Calculated properties

Within HSE06 on r2SCAN geometries, an O atom (bonded to 1 In and 2 Ga at 1.89 to 2.17 Å) in non-crystalline InGaZnO4 formed by cooling at 3 kelvin per picosecond (defect-free, quenched sample 3) (remark: such values missed their lab check; a learned potential made the glass) is found to have a ¹⁷O quadrupole coupling constant (C_Q) of 5.34 MHz. The reaction O-H* + Ru(EtCp)(dmpd) → O-Ru(EtCp)* + Hdmpd (Ru(EtCp)(dmpd) = (2,4-dimethylpentadienyl)(ethylcyclopentadienyl)ruthenium) at a full inhibitor layer of trimethoxy(propyl)silane (bound by Si(nPr)(OMe)3 + H* → SiC5H13O2* + CH4O; 2.8 per nm²), less one molecule per cell, on amorphous SiO2 with 4.1 OH per nm² (1.45 nm² cell) was studied in optB88-vdW//r2SCAN+rVV10 (remark: not checked against measurements; one patch of a glass that a learned potential made; the slab has a lower form), where its energy of the transition state with respect to the separated reactants equals -0.12 eV, its energy barrier with respect to the adsorbed state equals 1.12 eV, its shift of the transition-state energy by the inhibitor, inhibited less uninhibited surface, each at its best site equals 0.71 eV, its adsorbed-product state energy with respect to the isolated reactants equals -0.38 eV and its energy of the separated products relative to the separated reactants equals 1.25 eV.